Formula	Symmetry	Theory	Result
barium calcium silicide (Ba<sub>3</sub>CaSi<sub>2</sub>)	Ibam, no. 72	DFT-r2SCAN	mean on site force constant (Ba) 46 N/m; mean on site force constant (Ca) 63 N/m; mean on site force constant (Si) 58 N/m
ZnNiP4O12	C2/c	r²SCAN+U	mean on site force constant (Zn) 132 N/m; mean on site force constant (Ni) 206 N/m; mean on site force constant (P) 1037 N/m; mean on site force constant (O) 399 N/m
atacamite (tribasic copper chloride)	-	DFT-r2SCAN	mean on site force constant (Cu) 201 N/m; mean on site force constant (O) 393 N/m; mean on site force constant (H) 252 N/m; mean on site force constant (Cl) 53 N/m
cesium manganese oxide (Cs<sub>3</sub>MnO<sub>3</sub>)	P-1, no. 2	r²SCAN+U	mean on site force constant (Cs) 46 N/m; mean on site force constant (Mn) 305 N/m; mean on site force constant (O) 121 N/m
SiSeS	P21/c	r²SCAN+rVV10	mean on site force constant (Si) 285 N/m; mean on site force constant (Se) 151 N/m; mean on site force constant (S) 179 N/m
BiGeTe<sub>3</sub>	C2/m, no. 12	r²SCAN+rVV10	mean on site force constant (Bi) 67 N/m; mean on site force constant (Ge) 48 N/m; mean on site force constant (Te) 69 N/m
neodymium manganese gallium sulfide (Nd<sub>3</sub>MnGaS<sub>7</sub>)	P6<sub>3</sub>, no. 173	DFT-r2SCAN	mean on site force constant (Nd) 117 N/m; mean on site force constant (Mn) 75 N/m; mean on site force constant (Ga) 193 N/m; mean on site force constant (S) 114 N/m
barium yttrium iridium oxide (Ba<sub>3</sub>YIrO<sub>6</sub>)	R-3c, no. 167	DFT-r2SCAN	mean on site force constant (Ba) 109 N/m; mean on site force constant (Y) 271 N/m; mean on site force constant (Ir) 480 N/m; mean on site force constant (O) 144 N/m
zinc tetracyanoplatinate (ZnPt(CN)<sub>4</sub>)	P4<sub>2</sub>/mcm, no. 132	DFT-r2SCAN	mean on site force constant (Zn) 186 N/m; mean on site force constant (Pt) 447 N/m; mean on site force constant (C) 769 N/m; mean on site force constant (N) 706 N/m
potassium iron sulfide (K<sub>7</sub>Fe<sub>5</sub>S<sub>10</sub>)	C2/c, no. 15	r²SCAN+rVV10	mean on site force constant (K) 34 N/m; mean on site force constant (Fe) 170 N/m; mean on site force constant (S) 111 N/m
europium zinc germanide (EuZn<sub>2</sub>Ge<sub>2</sub>)	P4/nmm, no. 129	DFT-r2SCAN	mean on site force constant (Eu) 63 N/m; mean on site force constant (Zn) 83 N/m; mean on site force constant (Ge) 106 N/m
rock-salt chromium mononitride	Fm-3m, no. 225	DFT-r2SCAN	mean on site force constant (Cr) 258 N/m; mean on site force constant (N) 240 N/m
vanadium nickel silicide (VNiSi)	Pnma, no. 62	DFT-r2SCAN	mean on site force constant (V) 167 N/m; mean on site force constant (Ni) 199 N/m; mean on site force constant (Si) 234 N/m
RbPbPS<sub>4</sub>	P2<sub>1</sub>2<sub>1</sub>2<sub>1</sub>, no. 19	r²SCAN+rVV10	mean on site force constant (Rb) 26 N/m; mean on site force constant (Pb) 55 N/m; mean on site force constant (P) 367 N/m; mean on site force constant (S) 134 N/m
hexagonal TlNiF<sub>3</sub>	-	r²SCAN+U	mean on site force constant (Tl) 39 N/m; mean on site force constant (Ni) 212 N/m; mean on site force constant (F) 87 N/m
MnP<sub>2</sub>O<sub>7</sub>	P2<sub>1</sub>, no. 4	r²SCAN+U	mean on site force constant (Mn) 484 N/m; mean on site force constant (P) 961 N/m; mean on site force constant (O) 375 N/m
barium magnesium zirconium sulfide (Ba<sub>2</sub>MgZrS<sub>5</sub>)	Cmc2<sub>1</sub>, no. 36	r²SCAN+rVV10	mean on site force constant (Ba) 82 N/m; mean on site force constant (Mg) 119 N/m; mean on site force constant (Zr) 147 N/m; mean on site force constant (S) 103 N/m
Sr4As2O	I4/mmm	r²SCAN+rVV10	mean on site force constant (Sr) 82 N/m; mean on site force constant (As) 67 N/m; mean on site force constant (O) 112 N/m
MnTe<sub>6</sub>O<sub>13</sub>	R-3, no. 148	r²SCAN+U	mean on site force constant (Mn) 131 N/m; mean on site force constant (Te) 394 N/m; mean on site force constant (O) 193 N/m
La-Rh-Sn compound La<sub>2</sub>Rh<sub>3</sub>Sn<sub>5</sub>	Ibam, no. 72	DFT-r2SCAN	mean on site force constant (La) 80 N/m; mean on site force constant (Rh) 131 N/m; mean on site force constant (Sn) 135 N/m
Mo(PO<sub>4</sub>)F	C2/m, no. 12	r²SCAN+U	mean on site force constant (Mo) 507 N/m; mean on site force constant (P) 975 N/m; mean on site force constant (O) 358 N/m; mean on site force constant (F) 138 N/m
Sr2InGaO5	Cmc21	DFT-r2SCAN	mean on site force constant (Sr) 137 N/m; mean on site force constant (In) 247 N/m; mean on site force constant (Ga) 330 N/m; mean on site force constant (O) 166 N/m
cubic BaSnO3	Pm-3m	DFT-r2SCAN	mean on site force constant (Ba) 113 N/m; mean on site force constant (Sn) 405 N/m; mean on site force constant (O) 167 N/m
melilite-type Sr<sub>2</sub>ZnGe<sub>2</sub>OS<sub>6</sub>	-	DFT-r2SCAN	mean on site force constant (Sr) 71 N/m; mean on site force constant (Zn) 113 N/m; mean on site force constant (Ge) 319 N/m; mean on site force constant (O) 200 N/m; mean on site force constant (S) 138 N/m